Computed values

With PET-OMAD-S (machine-learned potential), we obtain for the Mg-Hf-Pb compound Mg2HfPb (P4/mmm, No. 123) (under +4.5% shear between [100] and [001]) a ΔE vs. the undeformed cell of 5.656 meV/atom and a shear stress of 1.828 GPa.
With PET-OMAD-S (machine-learned potential), we obtain for Hf4Nb4Mo (I4/mmm) (+2.4% uniaxial strain along [100], other dimensions held) a ΔE vs. the undeformed cell of 4.868 meV/atom and a uniaxial stress σ (positive in tension) of 3.436 GPa.
With SevenNet-l3i5 (machine-learned potential), we obtain for the Fe-Co-Pd-Ni compound Fe4CoPd2Ni (I4/mmm, No. 139) (+2.4% biaxial strain parallel to (001), zero out-of-plane strain) a ΔE vs. the undeformed cell of 12.78 meV/atom and a direction-averaged in-plane stress σip (positive for tension) of 6.283 GPa.
Calculations on the Mg-Cu-Sn compound MgCu4Sn (F-43m, No. 216) (uniaxially strained by -0.75% along [001]) with MACE-MPA-0 (machine-learned potential) yield a ΔE vs. the undeformed cell of 0.210 meV/atom and a uniaxial stress σ (positive in tension) of -0.605 GPa.
With r2SCAN+rVV10, we obtain for C19Cr2Fe3O19Sb2 (P-1, No. 2) (uniaxially strained by -2% along [010]) a ΔE vs. the undeformed cell of 0.441 meV/atom and a uniaxial stress σ (positive in tension) of -0.461 GPa.
With DFT-r2SCAN, we obtain for SrRuFeO6 (strontium ruthenium iron oxide) (P-31c, No. 163) (biaxially strained by -3% in the (0001) plane) (remark: doubtful: two programs disagree under PBEsol) a ΔE vs. the undeformed cell of 19.16 meV/atom.
Calculations on Ga2In2P3Sb (Cm, No. 8) (biaxially strained by +1.5% in the (010) plane) with DFT-PBEsol yield a ΔE vs. the undeformed cell of 4.220 meV/atom and a direction-averaged in-plane stress σip (positive for tension) of 1.881 GPa.
With DFT-r2SCAN, we obtain for chalcopyrite SnZnSb2 (ε = +2.4% along [110], all other strain components zero) a ΔE vs. the undeformed cell of 4.774 meV/atom and a uniaxial stress σ (positive in tension) of 1.964 GPa.
With EAM (force field), we obtain for β-W (uniaxially strained by +1% along [111]) a ΔE vs. the undeformed cell of 1.183 meV/atom and a uniaxial stress σ (positive in tension) of 2.534 GPa.
Calculations on γ-Fe (ε = -1.5% along [110], all other strain components zero) with AM05 (remark: doubtful) yield a ΔE vs. the undeformed cell of -22.99 meV/atom and a uniaxial stress σ (positive in tension) of 18.36 GPa.
With DFT (LDA), we obtain for Hg5SeTe4 (I-4m2) (+3.6% shear strain between [001] and [110]) a ΔE vs. the undeformed cell of 2.733 meV/atom and a shear stress of 0.750 GPa.
With MACE-MPA-0 (machine-learned potential), we obtain for the Ru-Ni-Al compound Ru3Ni2Al5 (P2/m, No. 10) (biaxially strained by +1.5% in the (001) plane) a ΔE vs. the undeformed cell of 5.911 meV/atom and a direction-averaged in-plane stress σip (positive for tension) of 4.729 GPa.